DFT results

crystal, symmetry, system, functional, remark, result
monoclinic ZrO2, P21/c, "La on Zr's site next to a vacancy of O, charge +2, spin 1/2, on the O site with 3 Zr at a mean 2.09 Å, about C1 symmetry, nucleus: Zr with 7 O at 2.04 to 2.25 Å, 2.21 Å from the atom with the most spin", hybrid DFT (HSE06), -, quadrupolar coupling constant of ⁹¹Zr 27.0 MHz; η 0.45; Voronoi atomic spin population ρ -0.012 electrons; PAW-sphere s spin population of the atom -0.002 electrons; integrated p spin density inside the atomic PAW sphere -0.001 electrons; Nd↑ − Nd↓ in the atom's PAW sphere -0.009 electrons
HfZrO₄, "Pc, monoclinic", "vacancy–W defect pair (V(Zr)–W(Hf)), polar orthorhombic phase, Hf and Zr in alternate (001) planes, charge -1, spin 1/2, about C1 symmetry, nucleus: Zr with 7 O at 2.04 to 2.31 Å, 3.22 Å from the atom with the most spin", PBEsol on HSE06 geometries, "this charge is never the stable one; the sign means little, as η is near 1", quadrupolar coupling constant of ⁹¹Zr 15.8 MHz